{"compound": "NiGaAs", "space_group": "P4/nmm", "method": "DFT-LDA", "remark": "doubtful: it includes the strain energy of another functional's geometry", "formation enthalpy [eV per atom]": -0.22}